DFT results

- trigonal BaSr (101̄0) in P3̄m1, slab thickness = 11.0 Å: HSE06 (remark: doubtful: it includes the strain energy of another functional's geometry) surface energy 0.32 J m⁻²
- tetragonal Pb₅S₃Se₂ (110) in I4/mmm, slab thickness = 9.0 Å: rev-vdW-DF2 valence band maximum below the vacuum level 4.54 eV
- chalcopyrite AIS, substitutional Zr on the Ag site, 1 out of 10: r²SCAN+D3(BJ)-ATM (remark: doubtful: the moment doesn't fit the electron count, so bands are partly filled on this k-mesh) total magnetic moment per cell 2.037 μB, largest local spin magnetic moment μ_spin 0.764 μB
- tetragonal MgPt₅P in P4/mmm, substitutional As on the P site, 1 out of 4: HISS DOS within ~0.4 eV of EF 0.281 states/eV per atom
- tetragonal Ta₈Ir (110) in I4/mmm, slab thickness = 13.7 Å: r2SCAN avg. NN distance rNN 2.777 Å, extent of the slab's atomic coordinates along the surface normal 11.34 Å, shortest interatomic distance 2.703 Å
- Al3As2Sb in P63mc, (10-10) surface, 3.6 Å film: HLE16 valence band maximum below the vacuum level 6.37 eV
- Y2Pt9Sb in P4/mmm, Bi substituting for Sb, 1 in 4: PBEsol substitution energy 0.71 eV
- monoclinic bismuth tantalate (010) in Cm, slab thickness = 3.9 Å: r2SCAN computed E_gap 3.73 eV; vs experiment: bulk BiTaO4 (phase not stated): band gap 2.7 eV
- TiVRu in I4mm, W substituting for Ti, 1 in 9: optB88-vdW DOS within ~0.4 eV of EF 0.596 states/eV per atom
- trigonal Ti₂Mo₂S₅Te₃ in P3m1, neutral vacancy on the S sublattice (site 3 of 5), 36-atom simulation cell: r²SCAN+rVV10 DOS within ~0.4 eV of EF 0.319 states/eV per atom
- rhombohedral In₇GaAs₅Sb₃ in R3m, neutral In antisite on the As site (site 2 of 5), 48-atom supercell, referenced to the pure elements: SevenNet-l3i5 (machine-learned potential) formation energy E_f 1.30 eV
- trigonal Y₂ZrN₃ (101̄0) in P3̄m1, slab thickness = 8.7 Å: r2SCAN avg. NN distance rNN 2.227 Å, extent of the slab's atomic coordinates along the surface normal 7.564 Å, shortest interatomic distance 2.041 Å
- HfNb₂Si₂, slab model of the (100) surface, approximately 10 Å thick, indexed in the unit cell of the ordered structure: vdW-DF-cx DOS within ~0.2 eV of EF 0.774 states/eV per atom
- orthorhombic Nb₂Tl₅S₄Cl₉ in Immm, substitutional Cd on the Tl site (6-fold site), 1 out of 10: HSE06 computed largest energy gap near the Fermi level 2.029 eV, computed highest occupied to lowest unoccupied eigenvalue gap 0.028 eV, largest local spin magnetic moment μ_spin 0.071 μB
- monoclinic Au₂SnBi₂ (010) in P2₁/m, slab thickness = 8.6 Å: HSE06 (remark: doubtful) DOS within ~0.2 eV of EF 0.294 states/eV per atom
- NaCl-type gallium(II) telluride, substitutional Ge on the Ga site, 1 out of 27: LDA (remark: doubtful) DOS within ~0.4 eV of EF 0.471 states/eV per atom